Simulation summary

PW91 run on wurtzite SiGe (P63mc) finished: total energy with respect to the Cm structure = 5.44 meV atom⁻¹